Calculated properties

compound	space group	system	method	remark	result
a-HfO₂-coated a-Al₂O₃	-	O atom (bonded to 3 Al at 1.74 to 2.01 Å; 4.7 Å from the defect's centre; 2.5 Å into the amorphous Al2O3 from the interface) at an O vacancy (charge 0; 0.1 Å into the amorphous Al2O3 from the interface) in a stack	PBEsol ΔSCF on HSE06 geometries	atoms' shifts narrowly missed their lab check; one small model of the interface; a lower structure may be missing	ΔBE (O 1s, same atom, with defect minus without) -0.03 eV; ΔEB^initial(O 1s) vs. the same atom without the defect 0.01 eV; core-hole screening contribution to the O 1s shift with respect to the same atom in the absence of the defect -0.04 eV
hexagonal lanthanum oxide	P3̄m1	substitutional Y impurity at the La site (YLa), charge 0, atom: O with 1 Y at 2.32 Å and 3 La at 2.35 Å, 2.3 Å from the defect	r2SCAN ΔSCF	such values missed their lab check	O 1s BE shift referenced to the same crystallographic site in the pristine host 0.00 eV; O 1s binding energy minus its site-averaged value in the defect-free lattice 0.13 eV; initial-state O 1s binding-energy shift with respect to the corresponding site in the pristine crystal -0.07 eV; core-hole screening component of the oxygen 1s XPS chemical shift vs. the same crystallographic site in the defect-free crystal 0.07 eV
h-BN	P63/mmc	O on N's site next to O on N's site, at the measured lattice, charge 0, atom: O with 2 B at 1.38 Å, part of the defect	HSE06 ΔSCF on r2SCAN geometries	such values missed their lab check	O 1s core-level binding energy shift relative to substitutional O on the N site in charge state +1 -3.85 eV
non-crystalline Ga-Zn oxide of metal composition Ga:Zn = 1:5	-	O atom (neighbours Ga at 1.82 Å (which has 4 O), Zn at 1.93 Å (4 O), Zn at 1.96 Å (3 O); 2.5 Å from the defect) at an O vacancy (charge 0; the missing O was bonded to 1 Ga and 3 Zn; nearest metals Zn at 1.5 Å, Zn at 1.6 Å, Zn at 1.6 Å, Ga at 2.6 Å and Zn at 3.2 Å)	HSE06 ΔSCF on r2SCAN geometries	not checked against measurements; a learned potential made the glass	O 1s BE shift vs. mean O BE of the defect-free film -0.76 eV
amorphous oxide with a metal composition of In:Ga:Zn = 1:3:6	-	O atom (neighbours Ga at 1.82 Å (which has 4 O), Ga at 1.90 Å (3 O), Zn at 1.97 Å (4 O); 2.62 Å from the defect) at an O vacancy holding one H (charge +1; as H on metal; the missing O was bonded to 1 Ga and 2 Zn; nearest metals Zn at 1.8 Å, Ga at 1.8 Å, Ga at 2.8 Å, Zn at 2.9 Å and Zn at 3.4 Å)	HSE06 ΔSCF on r2SCAN geometries	not checked against measurements; a learned potential made the glass; without the cell's charged background, about 0.2 eV higher per unit of positive charge	O 1s BE shift vs. mean O BE of the defect-free film -0.07 eV
non-crystalline In-Zn oxide of metal composition In:Zn = 1:2	-	O atom (neighbours Zn at 2.01 Å (which has 4 O), Zn at 2.04 Å (5 O), In at 2.16 Å (6 O), In at 2.17 Å (5 O)), defect-free, quenched sample 6	LAK ΔSCF on r2SCAN geometries	not checked against measurements; a learned potential made the glass	O 1s BE shift vs. mean O BE of the defect-free film -0.22 eV
amorphous oxide with a metal composition of In:Ga:Zn = 1:4:1	-	O atom (of those within 4 Å) whose 1s level changes most at an O vacancy (charge +2)	r2SCAN ΔSCF	not checked against measurements; a learned potential made the glass; without the cell's charged background, about 0.2 eV higher per unit of positive charge; most sites include a lasting rearrangement of the glass	site-averaged O 1s CLS (34 sites, site BE minus mean O BE in the defect-free film) 0.27 eV; O 1s BE shift vs. the defect-free film's O mean (lowest of 34 sites) -0.64 eV; O 1s core-level shift (CLS) from the mean O 1s BE of the defect-free film, maximum across 34 sites 1.24 eV; site-averaged oxygen 1s core-electron binding energy shift (ΔCEBE) for the 4 sites bonded to 2 gallium and 1 zinc atoms, relative to the oxygen mean in the defect-free film 0.53 eV; avg. ΔBE(O 1s) (11 sites bonded to 3 Ga, vs. mean O BE of the defect-free film) 0.45 eV; site-averaged oxygen 1s core-electron binding energy shift (ΔCEBE) for the 3 sites bonded to 1 gallium and 2 zinc atoms, relative to the oxygen mean in the defect-free film -0.12 eV
α-cristobalite SiO₂(101) surface with 4.9 single silanol groups per nm²	-	O atom (in C5H14OSbSiTe; bonded to C and Sb; accepting an H bond from O) of the adsorbed product of the step O-Sb(OEt)2* + Te(SiMe3)2 → O-Sb(OEt)(Te(SiMe3))* + SiMe3(OEt) (earlier: Sb(OEt)3 binds at O-H and loses OEt as EtOH), coverage 0.61 per nm²	PBEsol ΔSCF on r2SCAN+rVV10 geometries	not checked against measurements; the product may have lower forms; less sure, as electrons probably drifted into a level that the hole pulls down	core-level O 1s binding-energy shift (relative to O bonded to C and Sb in gaseous Sb(OEt)3) 0.19 eV
SiO₂-on-silicon system with (110) substrate orientation	-	O atom (bonded to 2 Si at 1.61 to 1.62 Å with an angle of 165°; 2.4 Å from the defect's centre; 3.0 Å into the amorphous SiO2 from the interface) at an O vacancy (charge 0; 0.9 Å into the amorphous SiO2 from the interface) in a stack	HSE06 ΔSCF	atoms' shifts narrowly missed their lab check; one small model of the interface	O 1s binding energy shift relative to the average inside the defect-free amorphous SiO₂ -0.29 eV
m-HfO₂(001) on a-SiO₂	-	O atom (bonded to 2 Si at 1.61 Å with an angle of 158°; 2.6 Å from the defect's centre; 2.7 Å into the amorphous SiO2 from the interface) at interstitial H (charge -1; 3.1 Å into the amorphous SiO2 from the interface) in a stack	HSE06 ΔSCF	atoms' shifts narrowly missed their lab check; one small model of the interface	ΔBE (O 1s, same atom, with defect minus without) -0.25 eV
a-HfO₂-coated a-In₃GaZn₂O₈	-	O atom (bonded to 3 Hf at 2.00 to 2.21 Å; 0.3 Å from the defect's centre; 4.3 Å into the amorphous HfO2 from the interface) at an O vacancy (charge +2; 4.4 Å into the amorphous HfO2 from the interface) in a stack	r2SCAN ΔSCF on HSE06 geometries	atoms' shifts narrowly missed their lab check; one small model of the interface; includes a wider rearrangement of the stack; atoms move off their sites; the defect has rebonded away from its first site	O 1s binding energy shift relative to the average inside the defect-free amorphous HfO₂ 0.51 eV
monoclinic ZrO2	P21/c	Ge on Zr's site next to Ge on Zr's site, charge 0, atom: O with 1 Ge at 1.88 Å and 2 Zr at 2.20 to 2.22 Å, 1.9 Å from the defect	HSE06 ΔSCF on r2SCAN geometries	such values missed their lab check	O 1s BE shift referenced to the same crystallographic site in the pristine host -0.12 eV; O 1s binding energy minus its site-averaged value in the defect-free lattice 0.13 eV
amorphous oxide with a metal composition of In:Ga:Zn = 3:1:2	-	O atom (neighbours Zn at 2.05 Å (which has 4 O), In at 2.08 Å (5 O), In at 2.13 Å (5 O), Zn at 2.21 Å (4 O); 2.48 Å from the defect) at an O vacancy (charge +2; the missing O was bonded to 2 In and 1 Zn; nearest metals Zn at 2.2 Å, In at 2.3 Å, In at 2.4 Å, Zn at 2.7 Å and In at 3.0 Å)	LAK ΔSCF on r2SCAN geometries	not checked against measurements; a learned potential made the glass; includes a lasting rearrangement of the glass; without the cell's charged background, about 0.2 eV higher per unit of positive charge	O 1s BE shift vs. mean O BE of the defect-free film 0.12 eV
OH-terminated amorphous Ta₂O₅ (4.7 OH nm⁻²)	-	O atom (in C4H13N2OTi; bonded to H and Ti; donating an H bond to O) of the adsorbed product of the step O-Ti(NMe2)3* + H2O → O-Ti(NMe2)2(OH)* + HNMe2 (earlier: Ti(NMe2)4 binds at O-H and loses NMe2 as HNMe2), coverage 0.79 per nm²	r2SCAN ΔSCF on r2SCAN+rVV10 geometries	not checked against measurements; one small patch, and a learned potential made the glass; the surface is metastable, as it has a lower form; the product may have lower forms	shift in O 1s core ionisation energy relative to oxygen attached to 2 H in H₂O gas -4.21 eV; ΔBE_initial(O 1s) vs. O bonded to 2 H in H₂O(g) -0.44 eV; final-state component ΔE_final of the O 1s shift from O bonded to 2 H in H₂O gas -3.77 eV
non-crystalline In-Zn oxide of metal composition In:Zn = 1:1	-	O atom (neighbours Zn at 2.04 Å (which has 4 O), Zn at 2.05 Å (4 O), Zn at 2.07 Å (4 O), In at 2.07 Å (4 O); 2.31 Å from the defect) at an O vacancy (charge +2; the missing O was bonded to 2 In and 2 Zn; nearest metals In at 2.1 Å, In at 2.2 Å, Zn at 2.4 Å, Zn at 2.7 Å and Zn at 3.3 Å)	LAK ΔSCF on r2SCAN geometries	not checked against measurements; a learned potential made the glass; without the cell's charged background, about 0.2 eV higher per unit of positive charge	O 1s BE shift vs. mean O BE of the defect-free film 0.49 eV
amorphous oxide with a metal composition of In:Ga:Zn = 1:1:2	-	O atom (neighbours Zn at 1.88 Å (which has 4 O), Zn at 1.88 Å (4 O), Zn at 1.94 Å (4 O); 3.63 Å from the defect) at an O vacancy with one H 4.8 Å away (charge -1; as H on metal; the missing O was bonded to 1 In and 2 Zn; the metals nearest to the vacant site are In at 1.4 Å, Zn at 2.0 Å, Zn at 2.5 Å, Zn at 3.1 Å and Zn at 3.3 Å)	LAK ΔSCF on r2SCAN geometries	not checked against measurements; a learned potential made the glass; metals trap two of the electrons, and in HSE06 such forms are almost never as stable as charge +1; without the cell's charged background, about 0.2 eV higher per unit of positive charge	O 1s BE shift vs. mean O BE of the defect-free film -1.10 eV
Si₂N₂O-on-silicon system with (001) substrate orientation	-	O atom (bonded to 2 Si at 1.60 to 1.62 Å with an angle of 116°; 2.6 Å from the defect's centre; 4.1 Å into the amorphous Si2N2O from the other interface) at a Si dangling bond (backed by two N and one O) with added OH (charge 0; 3.9 Å into the amorphous Si2N2O from the interface) in a stack	r2SCAN ΔSCF on HSE06 geometries	atoms' shifts narrowly missed their lab check; one small model of the interface	O 1s binding energy shift relative to the average inside the defect-free amorphous Si₂N₂O 0.73 eV
non-crystalline In-Ga oxide of metal composition In:Ga = 1:5	-	O atom (neighbours Ga at 1.96 Å (which has 4 O), Ga at 1.97 Å (4 O), In at 2.18 Å (5 O), In at 2.38 Å (6 O); 2.25 Å from the defect) at an O vacancy (charge +2; the missing O was bonded to 1 In and 2 Ga; nearest metals Ga at 2.1 Å, In at 2.3 Å, Ga at 3.1 Å, Ga at 3.5 Å and In at 3.6 Å)	LAK ΔSCF on r2SCAN geometries	not checked against measurements; a learned potential made the glass; without the cell's charged background, about 0.2 eV higher per unit of positive charge	O 1s BE shift vs. mean O BE of the defect-free film 1.10 eV
amorphous oxide with a metal composition of In:Ga:Zn = 2:3:1	-	O atom (neighbours Ga at 1.82 Å (which has 5 O), Ga at 1.86 Å (5 O), In at 2.07 Å (5 O); 3.01 Å from the defect) at an O vacancy (charge 0; the missing O was bonded to 1 In and 2 Ga; nearest metals Ga at 1.6 Å, Ga at 1.6 Å, In at 2.3 Å, Ga at 3.5 Å and Ga at 3.8 Å)	HSE06 ΔSCF on r2SCAN geometries	not checked against measurements; a learned potential made the glass	O 1s BE shift vs. mean O BE of the defect-free film -0.33 eV
clean monoclinic HfO₂(1̄11) slab	-	O atom (in C12H10Co2O6; bonded to C, and to Hf of the surface; O-C 1.25 Å, O-surface Hf 2.14 Å) of reacted dicobalt hexacarbonyl tert-butylacetylene (rearranged), coverage 0.76 per nm²	HSE06 ΔSCF on r2SCAN+rVV10 geometries	not checked against measurements; other products may be lower; less sure, as electrons probably drifted into a level that the hole pulls down	core-level O 1s binding-energy shift (relative to O bonded to C in gaseous CCTBA) -2.57 eV
bare (100)-oriented germanium surface with asymmetric dimers in a primitive (2×2) pattern	-	O atom (bonded to C; O-C 1.14 Å; one of 5 alike) of intact adsorbed dicobalt hexacarbonyl tert-butylacetylene, coverage 0.78 per nm²	HSE06 ΔSCF on r2SCAN+rVV10 geometries	not checked against measurements; partly dissociated, with a bond stretched by over 18%; less sure, as electrons probably drifted into a level that the hole pulls down	core-level O 1s binding-energy shift (relative to O bonded to C in gaseous CCTBA) -1.14 eV
bare TiN(111), ending in Ti	-	O atom (bonded to 3 Ti of the surface; one of 4 alike) of reacted RuO4 (split into Ru (on Ti) and 4 × O (on Ti)), coverage 1.08 per nm²	r2SCAN ΔSCF on r2SCAN+rVV10 geometries	not checked against measurements; other products may be lower	O 1s BE shift (after adding the work function of the surface without adsorbates, reference: O attached to Ru in RuO₄ vapor) -4.39 eV; O 1s BE shift, initial-state part (adsorbate-free surface WF added, reference: O bonded to Ru in gas-phase RuO₄) -1.75 eV; electronic relaxation part of the work-function-corrected oxygen 1s XPS shift vs. O attached to Ru in RuO₄ vapour (Φ of the adsorbate-free surface added) -2.64 eV
tetragonal germanium dioxide	-	Sb–As complex (SbGe–AsGe), charge 0, atom: O with 1 Ge at 1.83 Å, 1 Sb at 1.91 Å and 1 As at 2.14 Å, 1.9 Å from the defect	PBEsol ΔSCF on r2SCAN geometries	such values missed their lab check	O 1s core-level shift (CLS) referenced to the ideal bulk crystal -0.54 eV
amorphous oxide with a metal composition of In:Ga:Zn = 1:2:1	-	O atom (neighbours Ga at 1.84 Å (which has 4 O), Zn at 1.93 Å (4 O), Zn at 1.96 Å (4 O)), defect-free, quenched sample 8	LAK ΔSCF on r2SCAN geometries	not checked against measurements; a learned potential made the glass	O 1s BE shift vs. mean O BE of the defect-free film 0.06 eV
4H-SiC(0001), with one OH on each top Si atom	-	O atom (bonded to C and Al; accepting 2 H bonds from O) of intact adsorbed AlMe2(OiPr), coverage 1.02 per nm²	r2SCAN ΔSCF on r2SCAN+rVV10 geometries	not checked against measurements; an idealized termination	shift in oxygen 1s binding energy from that of oxygen bonded to carbon and aluminum in dimethylaluminium isopropoxide vapour -0.65 eV; initial-state part of the O 1s shift (relative to O bonded to C and Al in gaseous AlMe2(OiPr)) 0.60 eV; final-state (screening) part of the O 1s shift (relative to O bonded to C and Al in gaseous AlMe2(OiPr)) -1.25 eV
monoclinic HfO2(010) between W(110) electrodes	-	O atom (bonded to 4 Hf at 2.12 to 2.29 Å; 4.0 Å from the defect's centre; 4.1 Å into the monoclinic HfO2(010) from the electrode's outer plane) at N on O's site (1.5 Å outside the electrode's outer plane) in a stack	PBEsol ΔSCF on r2SCAN geometries	atoms' shifts narrowly missed their lab check; one small model of the interface; atoms move off their sites; the shift's zero is unsure by a few tenths of an eV	O 1s binding energy shift referenced to the average in defect-free monoclinic HfO₂(010) at 3–5.5 Å from the metal 0.45 eV; initial-state O 1s binding-energy shift with respect to the mean peak position 3–5.5 Å from the metal in monoclinic HfO₂(010) without the defect 0.51 eV; core-hole screening contribution to the O 1s BE shift, referenced to the average over sites 3–5.5 Å from the metal in defect-free m-HfO₂(010) -0.06 eV
model 2 of an amorphous SiO₂ film on amorphous InGaZnO₄	-	O atom (bonded to 1 N at 1.50 Å and 2 Si at 1.71 to 1.77 Å; bonded to the added N; 1.4 Å into the amorphous SiO2 from the interface) at an O vacancy with added N (charge +1; 1.6 Å into the amorphous SiO2 from the interface) in a stack	PBEsol ΔSCF on HSE06 geometries	atoms' shifts narrowly missed their lab check; one small model of the interface; a final state kept from drawing electrons into an empty level	ΔBE (O 1s, same atom, with defect minus without) 2.78 eV; ΔEB^initial(O 1s) vs. the same atom without the defect 3.12 eV; core-hole screening contribution to the O 1s shift with respect to the same atom in the absence of the defect -0.34 eV
non-crystalline In-Zn oxide of metal composition In:Zn = 1:3	-	O atom (of those within 4 Å) whose 1s level changes most at an O vacancy holding one H (charge -1; with two electrons trapped on metals)	r2SCAN ΔSCF	not checked against measurements; a learned potential made the glass; without the cell's charged background, about 0.2 eV higher per unit of positive charge; most sites may ionize in a larger cell; some sites aren't minima in HSE06; some sites include a lasting rearrangement of the glass; most sites are probably less stable than at charge +1	avg. ΔBE(O 1s) (3 sites bonded to 3 Zn, vs. mean O BE of the defect-free film) -0.73 eV; avg. ΔBE(O 1s) (5 sites bonded to 4 Zn, vs. mean O BE of the defect-free film) -0.22 eV
amorphous oxide with a metal composition of In:Ga:Zn = 3:2:1	-	O atom (neighbours In at 2.09 Å (which has 5 O), In at 2.09 Å (5 O), Zn at 2.17 Å (5 O), In at 2.39 Å (7 O)), defect-free, quenched sample 6	r2SCAN ΔSCF	not checked against measurements; a learned potential made the glass	O 1s BE shift vs. mean O BE of the defect-free film 0.13 eV
pristine In₀.₅Ga₀.₅As(110)	-	O atom (bonded to C, and to Ga of the surface; accepting an H bond from O) of intact adsorbed acetylacetone (enol), coverage 0.69 per nm²	PBEsol ΔSCF on r2SCAN+rVV10 geometries	not checked against measurements; the alloy is an ordered stand-in; less sure, as electrons probably drifted into a level that the hole pulls down	ΔBE(O 1s) relative to gas-phase acacH (O bonded to C) 0.08 eV
(110) silicon with HfO₂ over an interlayer of SiO₂	-	O atom (bonded to 2 Si at 1.57 to 1.59 Å with an angle of 161°; 2.3 Å from the defect's centre; 0.2 Å into the amorphous HfO2 from the SiO2/HfO2 interface nearest the channel's lower face) at interstitial H (charge -1; 0.3 Å into the amorphous HfO2 from the SiO2/HfO2 interface nearest the channel's lower face) in a stack	PBEsol ΔSCF on HSE06 geometries	atoms' shifts narrowly missed their lab check; one small model of the interface; includes this model's interface dipole	O 1s core-level shift relative to the mean binding energy inside the defect-free amorphous SiO₂ on the channel's upper face -0.83 eV; initial-state contribution to the O 1s core-level shift, referenced to the mean line in the defect-free amorphous SiO₂ on the channel's upper face -1.03 eV; ΔEFS(O 1s) relative to the mean line in defect-free amorphous SiO₂ on the channel's upper face 0.20 eV
Y₂O₃(111) (bixbyite, clean surface)	-	O atom (in C5HF6O2; bonded to C, and to 2 Y of the surface) of reacted hexafluoroacetylacetone (enol) (split into C5HF6O2 (on Y) and H (on O)), coverage 0.52 per nm²	PBEsol ΔSCF on r2SCAN+rVV10 geometries	not checked against measurements; other products may be lower; less sure, as electrons probably drifted into a level that the hole pulls down	O 1s XPS binding-energy shift relative to O bonded to C in gaseous 1,1,1,5,5,5-hexafluoro-2,4-pentanedione -1.56 eV